Computed values

SrTiO₃ in the perovskite structure with 2 Ca and 2 Hf substituting for Sr and Ti, respectively, per 8 f.u., single quasirandom configuration, fully relaxed at zero pressure / HSE06 on r²SCAN+rVV10 geometries (remark: not checked against measurements; the perovskite cell's tilts and polarity may come from its cation order) / energy relative to 0.75 perovskite SrTiO3 + 0.25 perovskite CaHfO3 98.5 meV per formula unit